a-SiOₓ (x = 1.5, Si44O66 model), reaction Si-O + HCl → Si-Cl + H-O of one molecule with one Si-O bond, at one 1.66 Å bond picked for a low transition state, with the attacked Si bonded to 2 O and 2 Si, and the leaving O to 2 Si at an angle of 145° to the bond, with the molecule beside it, before it reacts / r2SCAN+rVV10 (remark: the glass is a bond-switching model) / net atomic charge on the attacked Si (Bader): 1.52 e / q_Bader(leaving O): -1.63 e / partial charge (Bader) on the molecule's Cl: -0.37 e / partial charge (Bader) on the transferred H: 0.36 e
a-Si:H (10% H, H12Si108 cell), reaction Si-H + HCl → Si-Cl + H2 of one molecule with one Si-H bond, at one 1.49 Å bond picked for a low transition state, with the attacked Si bonded to H at 1.49, Si at 2.34, Si at 2.36 and Si at 2.37 Å, and the leaving H to 1 Si, with the molecule beside it, before it reacts / r2SCAN+rVV10 (remark: a learned potential made the glass) / net atomic charge on the attacked Si (Bader): 0.62 e / q_Bader(leaving H): -0.64 e / partial charge (Bader) on the molecule's Cl: -0.39 e / partial charge (Bader) on the transferred H: 0.33 e
Si52N56H16 supercell representing Si-rich amorphous SiN:H with 13 at% H, reaction Si-Si + HCl → Si-Cl + H-Si of one molecule with one Si-Si bond, at one 2.6 Å bond picked for a low product, with the attacked Si bonded to 2 N and 2 Si, and the leaving Si to 1 N and 3 Si at angles of 109°, 112° and 126° to the bond, before the molecule comes / r2SCAN+rVV10 (remark: the glass is a bond-switching model) / net atomic charge on the attacked Si (Bader): 1.58 e / q_Bader(leaving Si): 0.91 e
a-SiOₓ (x = 1.75, Si40O70 model), reaction Si-O + H2 → Si-H + H-O of one molecule with one Si-O bond, one typical scissile bond of 1.62 Å in the bare host, first coordination shell of the Si to be attacked: 4 O, of the leaving O: 2 Si subtending 125° / r2SCAN+rVV10 (remark: the glass is a bond-switching model) / net atomic charge on the attacked Si (Bader): 3.26 e / q_Bader(leaving O): -1.63 e
bridged organosilica glass (SiCOH) with 25% CH2 and 75% O bridges (simulated as Si32C16O48H32), reaction Si-C + H2S → Si-SH + H-C of one molecule with one Si-C bond, post-reaction structure, single representative site, starting from Si-C length 1.86 Å, attacked Si coordination 2 O + 2 C, leaving C coordination 2 H + 2 Si, angles at C of 107, 110 and 115 deg to the bond / r2SCAN+rVV10 (remark: the glass is a bond-switching model) / net atomic charge on the attacked Si (Bader): 2.96 e / q_Bader(leaving C): -0.67 e / partial charge (Bader) on the molecule's S: -0.66 e / partial charge (Bader) on the transferred H: 0.00 e
Si28B6P4O75 glass (a borophosphosilicate with Si, B and P in the atomic proportions 14:3:2), reaction Si-O + HBr → Si-Br + H-O of one molecule with one Si-O bond, one typical scissile bond of 1.62 Å in the bare host, first coordination shell of the Si to be attacked: 4 O, of the leaving O: 2 Si subtending 142° / r2SCAN+rVV10 (remark: the glass is a bond-switching model) / net atomic charge on the attacked Si (Bader): 3.28 e / q_Bader(leaving O): -1.63 e
P2O5-SiO2 glass with an atomic ratio Si:P of 8:1 (model composition Si32P4O74), reaction Si-O + CH3OH → Si-OCH3 + H-O of one molecule with one Si-O bond, at one 1.63 Å bond picked for a low transition state, with the attacked Si bonded to 4 O, and the leaving O to 1 P and 1 Si at an angle of 155° to the bond, in the product / r2SCAN+rVV10 (remark: the glass is a bond-switching model) / net atomic charge on the attacked Si (Bader): 3.25 e / q_Bader(leaving O): -1.46 e / partial charge (Bader) on the molecule's O: -1.38 e / partial charge (Bader) on the transferred H: 0.68 e
fluorosilicate glass (SiOF) with 7% F (modelled as Si36F8O68), reaction Si-O + HBr → Si-Br + H-O of one molecule with one Si-O bond, at one 1.62 Å bond picked for a low transition state, with the attacked Si bonded to 1 F and 3 O, and the leaving O to 2 Si at an angle of 133° to the bond, before the molecule comes / r2SCAN+rVV10 (remark: the glass is a bond-switching model) / net atomic charge on the attacked Si (Bader): 3.27 e / q_Bader(leaving O): -1.62 e
amorphous Hf2Si2O5N2 network, reaction Si-O + HCl → Si-Cl + H-O of one molecule with one Si-O bond, pre-reaction complex at one representative 1.67 Å Si–O bond, attacked Si coordinated by 2 O and 2 N, leaving O by 2 Si, Si–O–Si angle 129° / r2SCAN+rVV10 (remark: a learned potential made the glass; other bonds change too) / net atomic charge on the attacked Si (Bader): 3.14 e / q_Bader(leaving O): -1.63 e / partial charge (Bader) on the molecule's Cl: -0.34 e / partial charge (Bader) on the transferred H: 0.30 e
amorphous Y2Si2O7, reaction Si-O + HF → Si-F + H-O of one molecule with one Si-O bond, at one 1.64 Å bond picked as typical, with the attacked Si bonded to 4 O, and the leaving O to 2 Si at an angle of 134° to the bond, with the molecule beside it, before it reacts / r2SCAN+rVV10 (remark: a learned potential made the glass; other bonds change too) / net atomic charge on the attacked Si (Bader): 3.21 e / q_Bader(leaving O): -1.60 e / partial charge (Bader) on the molecule's F: -0.82 e / partial charge (Bader) on the transferred H: 0.72 e
amorphous Al2SiO5 network, reaction Si-O + HCl → Si-Cl + H-O of one molecule with one Si-O bond, single typical site, bond length 1.63 Å, target Si coordination: 4 O, leaving O coordination: 2 Si, bond angle at O: 137°, molecule alongside but not yet reacted / r2SCAN+rVV10 (remark: a learned potential made the glass; other bonds change too) / net atomic charge on the attacked Si (Bader): 3.27 e / q_Bader(leaving O): -1.65 e / partial charge (Bader) on the molecule's Cl: -0.35 e / partial charge (Bader) on the transferred H: 0.34 e
amorphous TiSi2O6 network, reaction Si-O + H2O → Si-OH + H-O of one molecule with one Si-O bond, single typical site, bond length 1.61 Å, target Si coordination: 4 O, leaving O coordination: 2 Si, bond angle at O: 134°, molecule alongside but not yet reacted / r2SCAN+rVV10 (remark: a learned potential made the glass; other bonds change too) / net atomic charge on the attacked Si (Bader): 3.25 e / q_Bader(leaving O): -1.62 e / partial charge (Bader) on the molecule's O: -1.31 e / partial charge (Bader) on the transferred H: 0.68 e